AuBBaH4 in #160 by r²SCAN, static, by perturbation theory -> static powder SHG coefficient 14.71 pm/V, maximum static nonlinear optical coefficient d over all directions for parallel polarisations 19.78 pm/V
Na2PbSnF6 in R3 by r²SCAN, static, by perturbation theory -> static powder SHG coefficient 1.38 pm/V, maximum static nonlinear optical coefficient d over all directions for parallel polarisations 1.98 pm/V
C7O21Pb6Sn in #146 by r²SCAN, static, by perturbation theory -> static powder SHG coefficient 5.70 pm/V, maximum static nonlinear optical coefficient d over all directions for parallel polarisations 8.53 pm/V
AlLiO6Se2 in #143 by r²SCAN, static, by perturbation theory -> static powder SHG coefficient 1.34 pm/V, maximum static nonlinear optical coefficient d over all directions for parallel polarisations 1.75 pm/V